Simulation summary

## La4Te3S in R-3m, (11-20) surface, 6.5 Å film
r2SCAN meta-GGA results
average nearest-neighbor distance ⟨d_NN⟩: 3.048 angstrom
distance between the top and bottom atomic planes of the slab: 4.814 angstrom
shortest nearest-neighbor distance: 2.791 angstrom

## RbAcIn2Br6 in R3, Hg substituting for In (site 1 of 2), 1 in 6
DFT (PBEsol) results
remark: doubtful: the moment doesn't fit the electron count, so bands are partly filled on this k-mesh
total spin magnetic moment of the cell: 0.778 μ_B
maximum local spin moment: 0.254 μ_B